Simulation summary

crystal, symmetry, functional, shear modulus of elasticity [GPa], Young's modulus of elasticity [GPa]
Li2MoO4, "C2/c, monoclinic", r²SCAN, 13.1, 31
Pb2(C2O4)Cl2, "C2/m, monoclinic", r²SCAN+rVV10, 22, 57
KNaTiO3, "C2/c, monoclinic", r²SCAN+rVV10, 32, 84
LiTiIrPd, "F-43m, cubic", r²SCAN, 64, 170
KCdP, P63/mmc, r²SCAN+rVV10, 24, 59
GdZr4C5, "P4/nmm, tetragonal", r²SCAN, 128, 312
V7O3, "C2/m, monoclinic", r²SCAN, 98, 247
NiCoAl2O6, "R3, rhombohedral", r²SCAN+U, 130, 328